Simulation summary

PBEsol ΔSCF on r2SCAN+rVV10 geometries gives a surface Hf atom (bonded to 3 O, 3 F and H, and to C and Zn of the adsorbate; 2.6 Å below the adsorbate-free surface's top heavy atom) beside intact adsorbed ZnEt2 on amorphous HfO<sub>2</sub> with 6.7 F atoms/nm² (coverage 0.84 × 10¹⁴ cm⁻²) (remark: its lab check passed, but had no case like this; one small patch, and a learned potential made the glass; the surface is metastable, as it has a lower form; its calibration, in a metal, may not carry over; a bond of the surface opens; less sure for a transition metal in a compound) an E<sub>B</sub>(Hf 4f7/2) (adsorbate-free surface E<sub>vac</sub> = 0, calibrated to one experimental line) of 22.08 eV.